Calculated properties

formula & symmetry & functional & net magnetization [Bohr magnetons per atom] & experiment \\
\hline
TiVN$_2$ & R-3m & DFT (PBEsol) & 0.0 & - \\
Ni$_3$Pt & P6$_3$/mmc & DFT (r2SCAN) & 0.7 & Ni0.75Pt0.25 (alloy): saturation moment per atom 0.44 μB \\